| Formula | Symmetry | Theory | Result |
|---|---|---|---|
| BaPdO₂ | Pnma | HSE06 | theoretical bandgap 3.32 eV |
| SrSc3As3 | P3m1 | r²SCAN | volume per atom 24.8 A^3/atom |
| CrTa₁₇N₉ | Cm | PBEsol+DMFT at 600 K | magnetic-ion contribution to the states at the poorer edge of the DMFT gap (0 if there is no gap or a wide band sets it) 0.00 % |
| Mn2NbSi | Fm-3m | r²SCAN | maximum on-site magnetic moment 0.67 μB; volume magnetization μ0M 0.23 T; abs(P(EF)) 100 %; energy by which FM order is favored over the best competing order 39 meV per magnetic atom |